Simulation summary

Formula & Space group & Case & Functional & Calculated band gap [eV] \\
\hline
epsilon-tricobalt nitride & - & -2.25% biaxial (11-20) strain at constant perpendicular cell length & HSE06 hybrid DFT & 0.00 \\
Mg3Ga2O6 & R3m & ε_biax = -1.6% in the (0001) plane & evGW0@r2SCAN & 5.10 \\